We ran HSE06 on NiSnF$_6$ (space group R$\bar{3}$, #148) (under uniaxial strain of -3% in the [0001] direction, other dimensions fixed) and found that its softest optical mode frequency at q = 0 (negative if unstable) is 108.5 cm⁻¹.

When CsEuS$_2$ (space group P6$_3$/mmc, #194) is calculated with SevenNet-l3i5 (machine-learned potential), the softest optical mode frequency at q = 0 (negative if unstable) is 30.38 cm⁻¹.

We ran PBEsol on Cs$_3$Ag$_2$Br (space group P4/mmm, #123) (with the lattice vectors of Cs$_3$Ag$_2$I) and found that its softest optical mode frequency at q = 0 (negative if unstable) is 25.39 cm⁻¹.

We ran PBEsol on B$_4$NAs$_2$Sb (space group I$\bar{4}$2m, #121) (at 0.5 GPa) and found that its softest optical mode frequency at q = 0 (negative if unstable) is 184.9 cm⁻¹, its average electronic part of the relative permittivity is 11.35 and its direction-averaged n(0) is 3.369.

When Be4Si3CN8 (space group C2) (-3.6% uniaxial strain along [001]) is calculated with r2SCAN, the softest optical mode frequency at q = 0 (negative if unstable) is 199.8 cm⁻¹, the average electronic part of the relative permittivity is 4.290 and the direction-averaged n(0) is 2.071.

We ran PBEsol on ZnIn$_2$SnO$_6$ (space group R3, #146) ([0001] axis strained uniaxially by +1.2%) and found that its softest optical mode frequency at q = 0 (negative if unstable) is 106.2 cm⁻¹.

When HfZr4Au (space group P4/mmm) is calculated with PET-OMAD-S (machine-learned potential), the softest optical mode frequency at q = 0 (negative if unstable) is 52.76 cm⁻¹.

When PbTe (space group P4$_2$/mnm, #136) (with the lattice vectors of HgTe) is calculated with LDA+U+SOC, the softest optical mode frequency at q = 0 (negative if unstable) is -56.56 cm⁻¹.